crystal  symmetry  case  method  result
Zr6ZnN  P-1  point defect Hf_{Zr} (13-fold site), 1 out of 18  HSE06  density of electronic states g(E) within roughly 0.4 eV on either side of the Fermi level 0.603 states/eV per atom
Hf2Ti2VN5  R-3m  -  r2SCAN+SOC  density of electronic states g(E) within roughly 0.4 eV on either side of the Fermi level 0.483 states/eV per atom
Ag2ZnIn2S5  Cm  (010) surface, 4.0 Å film  PBEsol  computed smallest direct gap 1.378 eV
LiRh4GaO8  F-43m  neutral point defect Rh_{Ga}, 56-atom supercell  r²SCAN  total magnetization of the cell 2 μ_B; largest atomic spin magnetic moment 1.661 μ_B